Computed values

We ran PBE+U on fluorite TiO$_2$ and found that its calculated VBM–CBM gap is 1.81 eV. In the lab, TiO2 (tetragonal) shows a band gap of 3.05 eV. We ran GLLB-SC on monoclinic Zr$_2$HfGeO$_8$ in Cm and found that its conduction-band effective mass is 0.98 m₀. We ran rev-vdW-DF2 on hexagonal FeVN$_2$Cl$_2$ in P-6m2 (+2% axial strain in the [1-100] direction) and found that its mean atomic volume is 15.4 A^3/atom. When tetragonal ordered Ca$_{0.5}$Ba$_{0.5}$HfO$_3$ in P4/mmm is calculated with SevenNet-l3i5+D3(BJ) (machine-learned potential), the C44 is 65.01 GPa, the Hill-averaged Poisson ratio is 0.271, the polycrystalline P-wave velocity is 6.221 km s⁻¹, the S-wave velocity of the polycrystalline material is 3.488 km s⁻¹ and the Debye temperature (elastic) is 478.4 K.